| Crystal | Case | Method | Remark | d<sub>min</sub>(Mg-Rh) [angstrom] | QTAIM (Bader) atomic charge of the Mg solute [e] | Δδ<sub>n</sub> (normal expansion, relative to clean GB) [angstrom] |
|---|---|---|---|---|---|---|
| Mg at the Σ5 (310)[001] symmetric tilt grain boundary in fcc Rh | substituting for Rh, 4.38 solute atoms per nm² | DFT (r2SCAN) | the solute changed the boundary's structure | 2.70 | 1.62 | 0.05 |